Within DD-PBE0 on HSE06 geometries, Ta on Al's site in wurtzite AlN (P63mc) (charge -1, spin 3/2, about Cs symmetry, nucleus: Al with 4 N at 1.82 to 1.90 Å, 3.21 Å from the atom with the most spin, mean of 2 alike) (remark: sensitive to the k-mesh; the isotropic part lacks core polarization) is found to have an isotropic ²⁷Al HFCC of 20.4 MHz and an axial part b of the aluminum-27 hyperfine interaction (A∥ = A_iso + 2b) of 1.00 MHz.

Within DD-PBE0 on HSE06 geometries, a rhodium interstitial in α-alumina (R-3c) (charge +1, spin 1, about S6 symmetry, nucleus: Al with 6 O at 1.83 to 2.06 Å, 2.84 Å from the atom with the most spin, mean of 6 alike) (remark: the isotropic part lacks core polarization) is found to have an isotropic ²⁷Al HFCC of -1.64 MHz and an axial part b of the aluminum-27 hyperfine interaction (A∥ = A_iso + 2b) of 0.68 MHz.

Within r²SCAN on HSE06 geometries, a defect pair of aluminum replacing germanium and silicon replacing germanium in quartz-type germanium dioxide (charge +1, spin 1, about C1 symmetry, nucleus: Al with 4 O at 1.68 to 1.84 Å, part of the defect, 1.84 Å from the atom with the most spin) (remark: the isotropic part lacks core polarization) is found to have an isotropic ²⁷Al HFCC of -24.3 MHz and an axial part b of the aluminum-27 hyperfine interaction (A∥ = A_iso + 2b) of -0.52 MHz.

Al on C's site next to Mg on C's site in C (Fd-3m) (charge 0, spin 1/2, about Cs symmetry, nucleus: Al with 6 C at 1.88 to 2.26 Å and 1 Mg at 2.16 Å, part of the defect, 1.93 Å from the atom with the most spin) was studied in r²SCAN on HSE06 geometries (remark: the isotropic part lacks core polarization), where its isotropic ²⁷Al HFCC equals -51.8 MHz and its axial part b of the aluminum-27 hyperfine interaction (A∥ = A_iso + 2b) equals 6.95 MHz.